DFT results

Q: What does vdW-DF2 give for tetragonal TiTa₅Al₂ (space group P4̄m2, tetragonal) (lattice fixed to that of TiMo₅Al₂)?
A: The density of states within about 0.2 eV of the Fermi level is 1.331 states/eV per atom.

Q: What does EV93 give for InAl4As4Sb (space group I-4m2) (at 8 GPa)?
A: The median energy of the optical transitions is 4.593 eV.

Q: What does HSE give for orthorhombic SrYKSe₃ (space group Cmcm, orthorhombic) (lattice fixed to that of SrYAgSe₃)?
A: The theoretical smallest direct gap is 2.246 eV.

Q: What does r²SCAN give for C20H8I2Mn2O8S2 (space group P-1) (remark: doubtful: it includes the strain energy of another functional's geometry)?
A: The formation energy is -0.35 eV per atom.

Q: What does r²SCAN give for Sc4AsS4 (space group C2/m)?
A: The mean distance from the S site to its first shell of neighbours is 2.605 Å.

Q: What does optB88-vdW give for orthorhombic Ni₂Se (space group Cmcm, orthorhombic)?
A: The theoretical band gap is 0.00 eV.

Q: What does PBE0 give for C6H4F8N2O6 (space group P-1)?
A: The theoretical band gap is 7.12 eV.

Q: What does r²SCAN give for CaGeAs2O8 (space group C2/m)?
A: The shear modulus (Hill average) is 54.26 GPa, the Young's modulus (Hill average) is 132.2 GPa, the Poisson's ratio (Hill average) is 0.218, the longitudinal speed of sound in a polycrystal is 5.890 km/s and the transverse speed of sound in a polycrystal is 3.537 km/s.

Q: What does SCAN give for tetragonal Ti₂Cr (space group I4/mmm, tetragonal) ((001) plane strained biaxially by -3%)?
A: The density of states within about 0.2 eV of the Fermi level is 1.584 states/eV per atom, the mean Fermi velocity is 2.466 10⁵ m/s, the energy relative to the unstrained cell is 24.56 meV/atom and the mean in-plane stress, positive in tension is -8.499 GPa.

Q: What does GGA-PBEsol give for monoclinic Zr₂Hf₂Ge₃ (space group C2/m, monoclinic)?
A: The theoretical band gap is 0.00 eV.

Task: estimate the LDA result for rhombohedral Sr₃BiO₆ (space group R3̄, rhombohedral) (-0.5% strain applied along the [0001] axis).
Answer: volume 16.0 Å³ per atom

Q: What does LDA give for 4H-ZnSe (starting from P63mc structure 2) (remark: doubtful: it includes the strain energy of another functional's geometry)?
A: The formation energy is -0.64 eV per atom.
Experimentally, ZnSe (F-43m) has a formation enthalpy of -163.18 kJ/mol.